Computed values

With r2SCAN meta-GGA, we obtain for CuBaF5 (space group Imma) a shortest Cu–F bond length of 1.86 Å and a shortest Ba–F bond length of 2.65 Å. With r2SCAN meta-GGA, we obtain for Cu3RuO6 (space group R-3) a shortest Cu–O bond length of 1.89 Å and a shortest Ru–O bond length of 1.95 Å. With r2SCAN meta-GGA, we obtain for SnScH (space group P-6m2) a shortest Sc–H bond length of 1.96 Å and a shortest Sc–Sn bond length of 3.14 Å. Calculations on PdFeNa2O4 (space group P2/m) with r2SCAN+U yield a shortest Fe–O bond length of 1.99 Å, a shortest Pd–O bond length of 2.03 Å and a shortest Na–O bond length of 2.34 Å.